Relaxed structures from a DFT study of interstitial Fe near the interface of Si4O5N2 on Si(001)

They can include metastable forms and reference structures, such as a clean host or a free molecule. Learned potentials proposed many of the starting structures, and made any amorphous part.

A periodic cell (FeH6N22O54Si154, charge +4), relaxed in r2SCAN:
237
Lattice="11.5491 0 0 0 11.5491 0 -0.5436 -0.5228 28.8671" pbc="T T T"
O 10.932 7.274 0.149
O 0.412 11.296 0.302
O 3.321 11.308 0.342
Si 9.296 3.825 0.51
Si 10.315 11.398 0.482
O 5.221 6.018 0.604
Si 4.641 7.568 0.608
Si 4.969 11.253 0.6
Si 2.157 3.37 0.664
Si 5.11 3.239 0.801
Si 2.341 7.477 0.906
Si 9.482 7.46 0.967
Si 1.855 11.245 1.103
Fe 3.471 5.133 1.166
Si 9.574 1.779 1.783
O 5.573 8.062 1.842
Si 9.575 9.57 1.956
Si 5.55 5.27 2.116
Si 5.472 1.459 2.16
Si 9.401 5.51 2.169
Si 1.824 1.702 2.28
Si 1.699 5.603 2.278
Si 5.569 9.664 2.292
Si 1.86 9.295 2.362
Si 7.602 1.715 3.247
Si 11.329 1.829 3.417
Si 7.649 9.643 3.389
Si 7.49 5.564 3.471
Si 11.294 5.553 3.543
Si 11.366 9.423 3.494
Si 3.694 5.606 3.592
Si 3.691 1.713 3.654
Si 3.714 9.571 3.728
Si 7.504 7.616 4.718
Si 7.586 -0.073 4.818
Si 7.509 3.603 4.763
Si 11.38 11.413 4.79
Si 11.382 3.647 4.902
Si 3.699 3.676 4.936
Si 11.354 7.523 4.871
Si 3.72 7.562 4.923
Si 3.643 11.435 5.071
Si 5.648 3.661 6.232
Si 9.417 3.675 6.197
Si 1.748 7.532 6.219
Si 9.4 7.524 6.172
Si 5.665 7.551 6.215
Si 5.666 11.416 6.227
Si 9.481 11.423 6.19
Si 1.756 3.676 6.263
Si 1.673 11.423 6.272
Si 9.437 9.477 7.531
Si 1.734 1.767 7.633
Si 5.627 1.756 7.608
Si 9.462 1.764 7.587
Si 1.75 5.621 7.599
Si 5.652 5.616 7.568
Si 9.424 5.613 7.56
Si 1.717 9.468 7.569
Si 5.628 9.484 7.574
Si 3.687 1.742 8.941
Si 3.705 5.627 8.93
Si 11.358 5.627 8.939
Si 3.665 9.493 8.896
Si 7.539 9.489 8.932
Si 11.355 9.482 8.915
Si 7.539 1.744 8.95
Si 11.37 1.767 8.969
Si 7.537 5.621 8.961
Si -0.172 -0.168 10.32
Si 3.665 -0.171 10.31
Si 7.524 -0.161 10.335
Si -0.171 3.688 10.296
Si 3.686 3.675 10.272
Si 7.526 3.673 10.277
Si -0.171 7.581 10.278
Si 3.669 7.584 10.271
Si 7.535 7.574 10.287
Si 9.439 3.631 11.616
Si 1.767 3.656 11.644
Si 5.606 3.674 11.634
Si 9.466 7.609 11.631
Si 5.598 7.654 11.629
Si 1.758 -0.173 11.7
Si 5.576 -0.166 11.684
Si 9.459 -0.16 11.684
Si 1.748 7.567 11.661
Si 9.485 5.608 12.822
Si 5.527 5.679 12.852
Si 5.56 1.764 13.027
Si 9.446 1.752 13.05
Si 1.759 5.595 12.953
Si 1.747 1.755 13.062
Si 1.807 9.461 13.088
Si 5.615 9.518 13.121
Si 9.45 9.494 13.072
Si 7.533 5.766 14.05
Si -0.219 5.439 14.247
Si 3.685 5.674 14.321
Si -0.19 1.702 14.449
Si 7.494 1.711 14.395
Si 3.669 1.809 14.45
Si -0.16 9.427 14.409
Si 3.713 9.464 14.538
Si 7.564 9.627 14.522
Si 7.294 3.848 15.274
Si -0.115 7.363 15.514
Si 7.516 7.547 15.575
Si 3.598 3.803 15.744
Si -0.175 -0.235 15.814
Si 3.734 -0.1 15.826
Si -0.252 3.619 15.814
Si 3.729 7.482 15.872
Si 7.62 -0.02 16.063
Si 9.056 3.852 16.755
Si 5.609 4.449 16.812
Si 9.485 7.079 16.777
Si 1.678 6.886 16.942
Si 1.748 0.182 17.043
H 1.715 1.681 17.016
Si 5.771 6.806 16.954
Si 1.699 4.377 17.085
Si 5.578 -0.04 17.334
N 9.281 5.421 17.39
Si 9.691 -0.037 17.501
O 8.288 2.761 17.764
O 1.355 7.862 18.217
O 5.357 10.107 18.206
O 6.04 3.959 18.343
N 5.645 1.348 18.433
N 9.761 7.628 18.402
O 9.475 10.223 18.45
O 10.234 1.126 18.541
O 1.978 3.698 18.547
O 6.28 6.981 18.496
Si 6.893 2.599 18.622
Si 9.685 6.001 18.948
Si 1.843 -0.053 19.381
O 11.121 5.434 19.432
Si 9.38 8.93 19.424
O 3.409 8.661 19.548
N 3.559 -0.105 19.614
Si 4.422 9.933 19.558
Si 1.801 8.376 19.686
Si 4.535 1.32 19.805
Si 7.12 7.066 19.89
N 1.04 1.483 19.955
Si 1.916 3.035 20.039
N 7.791 8.664 20.007
N 1.179 9.99 20.046
Si 10.864 1.321 20.056
O 7.407 2.326 20.115
N 8.461 5.916 20.109
N 3.48 2.528 20.572
O 1.343 7.096 20.658
O 7.554 -0.293 20.785
Si 0.431 5.7 20.799
O 10.371 9.012 20.752
O 5.409 9.702 20.813
O 10.598 -0.015 20.915
O 10.144 2.504 20.902
H 6.118 6.837 20.93
O 1.308 4.294 20.963
Si 7.014 9.755 21.061
Si 7.05 1.187 21.244
Si -0.107 10.183 21.177
N 5.368 1.165 21.353
Si 8.993 5.643 21.718
N 10.727 5.881 22
H 2.897 0.538 22.097
Si 3.879 1.626 22.079
O 8.606 4.159 22.224
Si 9.248 2.68 22.269
O 8.004 1.646 22.464
O 8.089 6.7 22.55
O 7.326 9.291 22.596
O 0.554 10.341 22.658
Si 7.23 7.837 23.299
O 5.641 7.449 23.351
O 10.177 2.484 23.57
O 3.944 2.062 23.655
H 1.221 4.737 23.703
Si 10.942 6.189 23.681
O 10.785 7.77 24.051
Si 1.02 10.879 24.137
H 7.057 4.422 24.316
N 0.843 5.488 24.267
O 3.222 8.123 24.333
O 2.533 -0.088 24.37
O 9.647 5.553 24.45
O 0.067 0.551 24.573
Si 4.706 7.553 24.661
Si 3.589 1.027 24.893
Si 10.528 1.679 24.917
N 7.834 7.775 24.908
N 0.878 9.494 25.13
N 7.107 4.978 25.159
Si 8.384 6.115 25.291
Si 10.904 8.769 25.327
O 4.934 0.292 25.417
O 4.595 6.079 25.38
O 9.79 9.931 25.431
Si 2.188 8.508 25.54
O 9.255 0.962 25.628
N 5.387 8.669 25.792
Si 1.316 5.563 25.912
O -0.418 2.761 25.957
Si 7.072 8.871 26.012
N 7.291 10.598 26.029
O 3.044 1.927 26.143
Si 5.737 5.199 26.143
O 1.802 7.075 26.207
Si 8.925 11.049 26.231
O 2.446 4.467 26.313
Si 5.95 -0.045 26.642
O 10.885 7.923 26.709
O 2.948 9.362 26.682
N 5.081 3.725 26.785
Si 3.397 3.319 26.896
N 8.863 6.18 26.926
N -0.006 5.25 26.993
Si 4.466 9.137 27.134
O 6.464 1.342 27.336
Si -0.439 3.618 27.308
O 6.289 6.048 27.431
Si 10.456 6.519 27.395
O 7.446 8.413 27.541
O 9.24 11.025 27.835
Si 6.041 2.802 27.911
Si 7.629 6.829 27.916
N 5.103 10.571 27.87
O 9.73 3.562 28.125
O 4.446 7.925 28.208
O 0.54 2.844 28.351
H 1.201 7.224 28.464
O 7.318 3.488 28.615
N 3.121 3.071 28.662

A periodic cell (FeH6N22O54Si154, charge +2, net moment 4 μB), relaxed in r2SCAN:
237
Lattice="11.5491 0 0 0 11.5491 0 -0.5436 -0.5228 28.8671" pbc="T T T"
O 10.933 7.258 0.171
O 0.399 11.322 0.308
O 3.303 11.315 0.335
Si 2.164 3.343 0.546
Si 10.303 11.406 0.487
Si 9.322 3.823 0.571
O 5.142 6.057 0.587
Si 4.952 11.249 0.607
Fe 3.158 5.369 0.731
Si 4.59 7.612 0.664
Si 5.262 3.263 0.799
Si 9.479 7.444 0.989
Si 2.245 7.664 0.982
Si 1.844 11.316 1.126
Si 9.551 1.774 1.812
O 5.573 8.082 1.861
Si 9.555 9.575 1.955
Si 5.49 1.454 2.134
Si 5.497 5.225 2.055
Si 1.815 1.781 2.249
Si 9.313 5.521 2.217
Si 1.585 5.659 2.212
Si 5.551 9.687 2.301
Si 1.83 9.43 2.434
Si 7.582 1.726 3.27
Si 11.327 1.869 3.415
Si 7.63 9.669 3.399
Si 3.612 5.61 3.495
Si 7.374 5.626 3.466
Si 11.234 5.595 3.549
Si 11.325 9.471 3.526
Si 3.696 1.752 3.618
Si 3.71 9.594 3.761
Si 7.482 7.643 4.733
Si 7.58 -0.053 4.834
Si 11.355 -0.087 4.8
Si 7.481 3.65 4.751
Si 3.679 3.716 4.9
Si 11.354 3.691 4.897
Si 3.704 7.543 4.894
Si 11.315 7.552 4.878
Si 3.639 -0.066 5.061
Si 5.653 -0.102 6.234
Si 9.468 -0.088 6.212
Si 1.739 3.701 6.244
Si 5.62 3.691 6.218
Si 9.39 3.705 6.192
Si 1.731 7.549 6.2
Si 5.632 7.577 6.213
Si 9.373 7.564 6.185
Si 1.664 -0.096 6.263
Si 1.705 9.491 7.549
Si 9.424 9.508 7.543
Si 1.718 1.798 7.623
Si 5.611 1.79 7.604
Si 9.439 1.804 7.596
Si 1.736 5.643 7.589
Si 5.637 5.639 7.564
Si 9.406 5.641 7.56
Si 5.605 9.507 7.571
Si 3.67 1.765 8.935
Si 3.689 5.645 8.925
Si 11.345 5.645 8.935
Si 3.641 9.512 8.888
Si 7.519 9.513 8.934
Si 11.35 9.501 8.914
Si 7.519 1.773 8.959
Si 11.357 1.794 8.969
Si 7.52 5.64 8.963
Si 3.651 -0.152 10.3
Si -0.179 -0.147 10.319
Si 7.508 -0.14 10.338
Si -0.18 3.71 10.302
Si 3.675 3.693 10.271
Si 7.512 3.696 10.289
Si -0.179 7.599 10.277
Si 3.654 7.606 10.263
Si 7.521 7.595 10.287
Si 1.763 3.67 11.647
Si 5.589 3.694 11.641
Si 9.431 3.652 11.624
Si 9.455 7.618 11.63
Si 5.577 7.67 11.62
Si 1.753 -0.159 11.699
Si 5.556 -0.149 11.681
Si 9.449 -0.144 11.685
Si 1.741 7.573 11.66
Si 9.477 5.625 12.839
Si 5.524 5.704 12.855
Si 5.554 1.773 13.029
Si 1.752 5.602 12.964
Si 1.742 1.765 13.066
Si 9.441 1.767 13.057
Si 1.801 9.47 13.085
Si 5.607 9.53 13.119
Si 9.443 9.504 13.073
Si 7.514 5.781 14.05
Si -0.22 5.446 14.253
Si 3.685 5.683 14.323
Si -0.19 1.711 14.448
Si 7.481 1.726 14.389
Si -0.16 9.425 14.4
Si 3.666 1.817 14.451
Si 3.707 9.465 14.537
Si 7.554 9.629 14.518
Si 7.314 3.862 15.283
Si -0.125 7.37 15.527
Si 7.521 7.555 15.593
Si -0.183 -0.238 15.809
Si 3.729 -0.099 15.826
Si -0.261 3.62 15.829
Si 3.604 3.813 15.751
Si 3.729 7.484 15.885
Si 7.62 -0.016 16.057
Si 9.063 3.859 16.751
Si 5.618 4.449 16.81
Si 9.485 7.085 16.781
Si 1.676 6.89 16.943
Si 1.742 0.169 17.038
H 1.716 1.668 17.041
Si 5.776 6.803 16.96
Si 1.699 4.379 17.076
Si 5.58 -0.049 17.317
N 9.289 5.427 17.405
Si 9.682 -0.048 17.481
O 8.301 2.758 17.77
O 1.354 7.856 18.235
O 5.369 10.102 18.21
O 6.045 3.951 18.348
N 5.651 1.341 18.422
N 9.773 7.629 18.415
O 10.247 1.115 18.519
O 1.979 3.701 18.547
O 6.286 6.964 18.512
O 9.466 10.226 18.458
Si 6.902 2.593 18.608
Si 9.706 6 18.949
Si 1.846 -0.064 19.376
O 11.142 5.435 19.447
Si 9.384 8.93 19.427
N 3.564 -0.114 19.609
O 3.414 8.658 19.555
Si 4.431 9.927 19.555
Si 1.806 8.371 19.698
Si 4.543 1.311 19.787
Si 7.14 7.045 19.895
Si 10.87 1.319 20.027
N 1.048 1.479 19.95
Si 1.926 3.028 20.029
N 7.799 8.648 20.018
O 7.411 2.303 20.105
N 8.49 5.906 20.123
N 1.189 9.986 20.076
N 3.489 2.516 20.563
O 1.362 7.091 20.679
O 7.561 -0.319 20.804
Si 0.454 5.689 20.809
O 10.368 9.02 20.765
O 5.412 9.688 20.817
O 10.598 -0.009 20.901
O 10.142 2.504 20.865
H 6.148 6.811 20.944
O 1.332 4.284 20.97
Si 7.016 9.729 21.074
Si 7.052 1.168 21.232
Si -0.112 10.193 21.189
N 5.371 1.144 21.337
Si 9.025 5.625 21.728
N 10.761 5.851 22.024
H 2.896 0.52 22.081
Si 3.884 1.601 22.061
Si 9.259 2.654 22.243
O 8.635 4.141 22.234
O 8.002 1.638 22.45
O 8.118 6.676 22.564
O 7.325 9.257 22.608
O 0.506 10.378 22.689
Si 7.245 7.8 23.314
O 5.658 7.408 23.365
O 10.209 2.398 23.517
O 3.964 2.028 23.637
H 1.296 4.73 23.726
Si 10.979 6.143 23.709
O 10.814 7.727 24.065
Si 1.007 10.879 24.173
H 7.097 4.374 24.316
N 0.879 5.442 24.312
O 3.237 8.074 24.335
O 2.529 -0.103 24.353
O 9.679 5.511 24.465
O 0.086 0.556 24.684
Si 4.719 7.5 24.676
Si 3.602 0.998 24.88
Si 10.478 1.653 24.917
N 7.852 7.728 24.921
N 0.887 9.465 25.131
N 7.136 4.938 25.155
Si 8.413 6.068 25.307
Si 10.919 8.727 25.342
O 4.935 0.239 25.399
O 4.618 6.017 25.373
O 9.803 9.885 25.448
Si 2.207 8.485 25.539
O 9.198 0.895 25.561
N 5.392 8.609 25.814
O 10.892 2.819 25.95
Si 1.372 5.533 25.959
Si 7.076 8.811 26.027
N 7.287 10.53 26.023
O 3.058 1.913 26.107
Si 5.764 5.141 26.144
O 1.839 7.056 26.23
Si 8.912 11 26.228
O 2.513 4.457 26.399
Si 5.951 -0.097 26.631
O 10.904 7.871 26.715
O 2.965 9.368 26.654
N 5.135 3.658 26.767
Si 3.453 3.252 26.936
N 8.893 6.12 26.943
N 0.054 5.217 27.04
Si 4.466 9.11 27.148
O 6.514 1.281 27.277
Si -0.382 3.573 27.334
O 6.311 6.006 27.422
Si 10.484 6.472 27.427
O 7.469 8.36 27.547
O 9.237 11.026 27.827
Si 6.137 2.742 27.884
Si 7.649 6.776 27.931
N 5.103 10.545 27.872
O 0.74 2.648 28.06
O 4.407 7.905 28.217
O 7.508 3.423 28.411
O 10.004 3.602 28.438
H 1.185 7.514 28.521
N 3.232 2.963 28.683

A periodic cell (FeH6N22O54Si154, charge -2), relaxed in r2SCAN:
237
Lattice="11.5491 0 0 0 11.5491 0 -0.5436 -0.5228 28.8671" pbc="T T T"
O 11.024 7.319 0.134
O 0.415 11.324 0.283
O 3.305 11.371 0.282
Si 10.32 11.403 0.502
Si 2.225 3.543 0.632
Si 9.301 3.859 0.57
Si 4.946 11.464 0.567
O 6.667 7.077 0.693
Si 5.364 8.032 0.746
Si 5.241 3.855 0.769
Si 9.561 7.442 0.962
Si 2.427 7.332 1.084
Si 1.864 11.306 1.103
O 4.114 7.032 1.186
Si 9.588 1.787 1.797
Si 5.532 1.762 1.961
Fe 5.505 5.74 2.03
Si 9.601 9.551 1.955
Si 1.78 5.385 2.13
Si 1.871 1.787 2.205
Si 9.371 5.534 2.237
Si 5.563 9.776 2.173
Si 1.883 9.31 2.273
Si 7.613 1.726 3.231
Si 5.606 3.986 3.168
Si 7.624 9.592 3.334
Si 11.389 1.851 3.394
Si 7.373 5.678 3.43
Si 3.732 5.541 3.523
Si 11.378 5.516 3.467
Si 11.415 9.417 3.474
Si 3.761 1.705 3.563
Si 3.76 9.457 3.637
Si 7.553 7.615 4.743
Si 11.421 11.42 4.747
Si 7.554 3.655 4.755
Si 11.389 7.483 4.812
Si 7.606 11.45 4.755
Si 3.742 3.63 4.941
Si 11.404 3.667 4.886
Si 3.729 7.47 4.893
Si 3.706 11.376 4.942
Si 9.508 11.421 6.144
Si 5.696 3.632 6.243
Si 9.47 3.681 6.2
Si 1.759 7.533 6.194
Si 5.676 7.536 6.193
Si 9.456 7.554 6.157
Si 1.741 11.418 6.198
Si 5.69 11.397 6.183
Si 1.763 3.672 6.254
Si 9.461 5.631 7.545
Si 1.738 9.481 7.529
Si 5.643 9.47 7.542
Si 9.485 9.493 7.523
Si 1.764 1.75 7.596
Si 5.656 1.724 7.598
Si 9.49 1.757 7.563
Si 1.764 5.627 7.582
Si 5.673 5.602 7.558
Si 3.705 1.731 8.921
Si 7.571 1.724 8.941
Si -0.167 5.636 8.94
Si 3.721 5.624 8.918
Si 7.564 5.62 8.948
Si -0.153 9.502 8.917
Si 3.676 9.49 8.869
Si 7.565 9.487 8.906
Si -0.151 1.748 8.951
Si -0.147 -0.165 10.332
Si 3.675 -0.181 10.292
Si 7.547 -0.177 10.332
Si -0.151 3.679 10.283
Si 3.704 3.664 10.257
Si 7.544 3.661 10.265
Si -0.146 7.594 10.278
Si 3.68 7.589 10.255
Si 7.554 7.577 10.276
Si 1.79 3.649 11.633
Si 9.458 3.631 11.61
Si 5.618 3.677 11.621
Si 9.484 7.61 11.628
Si 5.604 7.658 11.607
Si 1.785 -0.175 11.706
Si 5.582 -0.166 11.667
Si 9.477 -0.161 11.694
Si 1.769 7.561 11.658
Si 9.496 5.609 12.833
Si 5.552 5.689 12.843
Si 5.571 1.756 13.02
Si 1.767 5.584 12.96
Si 1.758 1.756 13.072
Si 9.451 1.756 13.065
Si 1.817 9.458 13.094
Si 5.626 9.52 13.119
Si 9.463 9.491 13.088
Si 7.529 5.77 14.042
Si -0.204 5.442 14.252
Si 3.705 5.671 14.309
Si 7.484 1.726 14.393
Si 3.685 1.816 14.448
Si -0.141 9.418 14.417
Si -0.179 1.714 14.453
Si 3.721 9.46 14.539
Si 7.565 9.624 14.525
Si 7.326 3.861 15.295
Si -0.124 7.361 15.542
Si 7.53 7.545 15.591
Si -0.188 -0.232 15.822
Si 3.736 -0.098 15.83
Si -0.265 3.622 15.843
Si 3.613 3.811 15.758
Si 3.733 7.472 15.875
Si 7.618 -0.015 16.07
Si 9.061 3.863 16.759
Si 5.621 4.454 16.806
Si 9.48 7.088 16.782
Si 5.778 6.802 16.948
Si 1.686 6.881 16.936
Si 1.744 0.185 17.037
H 1.725 1.683 17.064
Si 1.699 4.382 17.068
Si 5.574 -0.041 17.332
N 9.266 5.434 17.427
Si 9.672 -0.031 17.485
O 8.295 2.769 17.802
O 1.376 7.853 18.24
O 5.353 10.119 18.249
O 6.032 3.964 18.362
N 9.75 7.64 18.43
O 10.226 1.131 18.546
N 5.639 1.35 18.451
O 6.267 6.995 18.513
O 9.466 10.246 18.48
Si 6.89 2.609 18.621
O 1.966 3.722 18.563
Si 9.668 6.013 18.961
Si 1.828 -0.045 19.371
Si 9.367 8.945 19.433
O 11.1 5.444 19.47
N 3.544 -0.096 19.643
O 3.4 8.677 19.611
Si 4.417 9.948 19.591
Si 1.788 8.382 19.703
Si 4.523 1.331 19.809
Si 7.109 7.08 19.897
Si 10.843 1.337 20.05
N 1.022 1.498 19.969
Si 1.899 3.05 20.04
N 7.779 8.68 20.031
O 7.386 2.336 20.129
N 8.448 5.933 20.136
N 1.162 9.999 20.061
N 3.461 2.537 20.581
O 1.321 7.109 20.691
O 7.539 -0.283 20.819
Si 0.406 5.708 20.83
O 10.352 9.035 20.776
O 10.572 0.004 20.915
O 10.122 2.515 20.914
H 6.112 6.853 20.943
O 5.403 9.718 20.854
O 1.296 4.305 20.985
Si 7.012 9.758 21.102
Si -0.127 10.209 21.187
Si 7.027 1.2 21.252
N 5.347 1.177 21.365
Si 8.971 5.67 21.747
N 10.703 5.876 22.031
H 2.885 0.529 22.096
Si 3.851 1.629 22.086
O 8.587 4.176 22.244
Si 9.226 2.695 22.282
O 7.972 1.669 22.475
O 8.079 6.738 22.574
O 7.353 9.31 22.634
O 0.523 10.414 22.666
O 5.629 7.523 23.342
Si 7.229 7.861 23.368
O 3.893 2.085 23.648
O 10.141 2.471 23.582
H 1.249 4.84 23.685
Si 10.902 6.212 23.716
O 10.735 7.815 23.973
H 7.165 4.404 24.209
Si 0.971 10.916 24.17
N 0.818 5.534 24.28
O 3.18 8.132 24.297
O 2.481 -0.042 24.373
O 9.622 5.608 24.516
O 0.014 0.578 24.634
Si 4.667 7.557 24.648
Si 3.553 1.064 24.919
Si 10.435 1.68 24.962
N 7.79 7.765 24.984
N 7.098 4.951 25.053
N 0.819 9.496 25.101
O 4.557 6.026 25.216
Si 10.842 8.766 25.291
O 4.919 0.318 25.37
Si 8.33 6.096 25.399
O 9.746 9.941 25.396
Si 2.15 8.53 25.511
O 9.15 0.923 25.594
N 5.311 8.655 25.803
Si 1.311 5.584 25.936
O 10.935 2.783 26.012
Si 5.691 5.131 26.002
O 2.991 1.95 26.148
Si 6.988 8.803 26.13
N 7.239 10.54 26.079
O 1.788 7.11 26.201
Si 8.866 11.012 26.25
O 2.446 4.482 26.274
Si 5.912 -0.028 26.636
O 10.803 7.869 26.622
O 2.892 9.465 26.588
N 5.07 3.671 26.667
Si 3.379 3.334 26.955
N -0.023 5.262 26.973
N 8.769 6.142 27.033
Si 4.378 9.2 27.126
O 6.24 6.026 27.212
O 6.425 1.349 27.312
Si -0.382 3.629 27.365
Si 10.388 6.494 27.405
O 7.279 8.328 27.659
N 5.038 10.624 27.827
O 9.248 10.998 27.827
Si 6.076 2.849 27.889
O 0.769 2.826 28.155
Si 7.424 6.721 28.152
O 4.255 8.017 28.195
O 7.515 3.433 28.361
O 9.973 3.639 28.418
H 1.635 6.973 28.515
N 3.202 3.184 28.683

A periodic cell (FeH6N22O54Si154, charge +2), relaxed in r2SCAN:
237
Lattice="11.5491 0 0 0 11.5491 0 -0.5436 -0.5228 28.8671" pbc="T T T"
O 10.885 7.26 0.134
O 0.416 11.307 0.283
O 3.352 11.255 0.344
Si 4.443 7.349 0.406
Si 9.257 3.824 0.538
Si 10.315 11.398 0.466
Si 5 11.21 0.597
Si 5.236 3.26 0.652
Si 2.188 3.506 0.669
Si 2.158 7.495 0.94
Si 9.453 7.449 0.978
Fe 3.707 5.47 1.106
Si 1.868 11.275 1.093
O 5.62 4.706 1.408
O 5.641 7.709 1.661
Si 9.572 1.78 1.775
Si 9.587 9.562 1.945
Si 5.491 1.501 2.098
Si 1.661 5.512 2.118
Si 1.853 1.761 2.217
Si 9.298 5.524 2.204
Si 5.621 9.457 2.201
Si 5.545 6.041 2.415
Si 1.853 9.336 2.354
Si 7.599 1.746 3.236
Si 11.357 1.845 3.383
Si 7.658 9.592 3.378
Si 11.276 5.544 3.488
Si 11.369 9.432 3.501
Si 3.715 1.734 3.607
Si 3.512 5.647 3.603
Si 7.501 5.719 3.66
Si 3.76 9.482 3.658
Si 7.573 -0.072 4.771
Si 7.502 3.644 4.769
Si 11.368 7.512 4.843
Si 11.39 11.434 4.759
Si 3.727 3.691 4.904
Si 11.385 3.663 4.869
Si 7.595 7.698 4.877
Si 3.696 7.56 4.969
Si 3.698 11.405 4.972
Si 1.764 3.692 6.229
Si 5.65 3.681 6.237
Si 9.427 3.695 6.185
Si 1.722 7.548 6.245
Si 5.663 7.573 6.249
Si 1.716 11.415 6.202
Si 5.675 11.417 6.206
Si 9.485 11.435 6.156
Si 9.485 7.571 6.255
Si 1.759 1.764 7.58
Si 5.63 1.757 7.588
Si 9.464 1.774 7.564
Si 1.76 5.622 7.598
Si 5.663 5.627 7.584
Si 9.446 5.62 7.577
Si 1.719 9.503 7.558
Si 5.628 9.506 7.587
Si 9.482 9.53 7.563
Si -0.159 1.772 8.936
Si 3.69 1.752 8.922
Si 7.545 1.756 8.939
Si 3.709 5.636 8.938
Si -0.165 9.521 8.945
Si 3.657 9.51 8.894
Si 7.554 9.504 8.935
Si 7.551 5.63 8.973
Si 11.376 5.627 8.954
Si 3.666 -0.156 10.301
Si -0.151 -0.133 10.34
Si 7.534 -0.146 10.338
Si -0.154 3.681 10.296
Si 3.696 3.674 10.268
Si 7.534 3.674 10.282
Si -0.158 7.598 10.284
Si 3.67 7.604 10.268
Si 7.546 7.59 10.294
Si 9.452 3.638 11.618
Si 1.784 3.656 11.645
Si 5.608 3.685 11.635
Si 9.477 7.614 11.64
Si 5.593 7.668 11.62
Si 1.779 -0.153 11.712
Si 5.572 -0.149 11.675
Si 9.467 -0.139 11.695
Si 1.758 7.569 11.669
Si 9.491 5.614 12.84
Si 5.543 5.698 12.85
Si 5.568 1.766 13.03
Si 1.761 5.59 12.966
Si 1.757 1.767 13.082
Si 9.45 1.77 13.072
Si 1.811 9.472 13.092
Si 5.622 9.533 13.12
Si 9.458 9.505 13.082
Si 7.524 5.777 14.04
Si -0.209 5.439 14.253
Si 3.698 5.678 14.311
Si 7.484 1.73 14.392
Si -0.146 9.429 14.408
Si -0.177 1.716 14.456
Si 3.683 1.823 14.455
Si 3.719 9.471 14.537
Si 7.561 9.639 14.52
Si 7.325 3.865 15.289
Si -0.125 7.368 15.526
Si 7.527 7.557 15.582
Si -0.181 -0.23 15.82
Si 3.739 -0.092 15.83
Si -0.265 3.62 15.847
Si 3.612 3.818 15.757
Si 3.729 7.481 15.872
Si 7.62 -0.004 16.07
Si 9.061 3.862 16.754
Si 5.623 4.456 16.806
Si 9.481 7.094 16.767
Si 5.773 6.809 16.938
Si 1.68 6.887 16.932
Si 1.748 0.184 17.035
H 1.733 1.683 17.042
Si 1.701 4.381 17.075
Si 5.578 -0.031 17.33
N 9.274 5.438 17.398
Si 9.678 -0.029 17.483
O 8.297 2.77 17.791
O 1.36 7.857 18.225
O 5.354 10.12 18.223
N 5.646 1.353 18.45
O 6.038 3.967 18.353
N 9.76 7.641 18.407
O 10.236 1.13 18.535
O 6.261 6.995 18.497
O 9.464 10.244 18.463
Si 6.896 2.612 18.623
O 1.98 3.717 18.558
Si 9.684 6.013 18.934
Si 1.836 -0.045 19.371
O 11.115 5.44 19.44
Si 9.372 8.942 19.416
N 3.551 -0.095 19.633
O 3.401 8.673 19.569
Si 4.414 9.945 19.563
Si 1.792 8.382 19.686
Si 4.532 1.328 19.811
Si 7.115 7.072 19.873
Si 10.858 1.331 20.041
N 1.035 1.494 19.96
Si 1.911 3.045 20.037
N 7.784 8.67 20.01
O 7.394 2.335 20.13
N 8.458 5.925 20.104
N 1.17 9.998 20.055
N 3.471 2.534 20.588
O 1.333 7.107 20.673
O 7.543 -0.292 20.806
Si 0.426 5.705 20.796
O 10.353 9.027 20.761
O 5.398 9.708 20.825
O 10.588 0.003 20.915
O 10.139 2.511 20.902
H 6.128 6.841 20.928
O 1.307 4.303 20.976
Si 7.003 9.754 21.061
Si 7.037 1.193 21.248
Si -0.124 10.198 21.171
N 5.356 1.17 21.372
Si 8.985 5.639 21.702
N 10.716 5.872 21.999
H 2.888 0.533 22.111
Si 3.863 1.627 22.086
O 8.599 4.159 22.226
Si 9.239 2.679 22.262
O 7.995 1.648 22.471
O 8.082 6.681 22.562
O 7.31 9.278 22.6
O 0.514 10.367 22.669
Si 7.217 7.821 23.291
O 5.626 7.431 23.35
O 10.161 2.48 23.573
O 3.91 2.065 23.671
H 1.285 4.82 23.664
Si 10.928 6.181 23.672
O 10.76 7.766 24.024
Si 0.975 10.891 24.149
H 7.008 4.439 24.308
N 0.833 5.498 24.264
O 3.199 8.107 24.319
O 2.48 -0.068 24.384
O 9.649 5.545 24.468
O 0.028 0.557 24.625
Si 4.682 7.537 24.651
Si 3.556 1.028 24.906
Si 10.466 1.676 24.93
N 7.819 7.75 24.904
N 0.85 9.485 25.121
N 7.089 4.976 25.163
Si 8.372 6.099 25.288
Si 10.877 8.754 25.304
O 4.886 0.232 25.381
O 4.577 6.069 25.381
O 9.774 9.922 25.399
Si 2.167 8.508 25.525
O 9.185 0.934 25.596
N 5.359 8.633 25.797
Si 1.307 5.568 25.908
O 10.991 2.76 26.006
Si 7.047 8.823 26.009
N 7.274 10.533 25.989
Si 5.716 5.185 26.145
O 3.05 1.915 26.188
O 1.798 7.08 26.215
Si 8.895 11.018 26.211
O 2.44 4.465 26.278
Si 5.936 -0.103 26.577
O 2.931 9.383 26.647
N 5.084 3.689 26.704
O 10.835 7.899 26.68
Si 3.391 3.337 26.909
N 8.817 6.145 26.932
N -0.019 5.257 26.978
Si 4.435 9.129 27.127
O 6.538 1.288 27.152
Si -0.419 3.627 27.344
Si 10.416 6.5 27.387
O 6.218 5.994 27.5
O 7.396 8.365 27.54
Si 6.091 2.716 27.761
N 5.106 10.55 27.847
O 9.228 10.991 27.811
Si 7.587 6.788 27.94
O 0.7 2.865 28.233
O 4.367 7.947 28.238
O 9.872 3.64 28.338
O 7.396 3.405 28.432
H 1.106 7.234 28.459
N 3.186 3.222 28.702
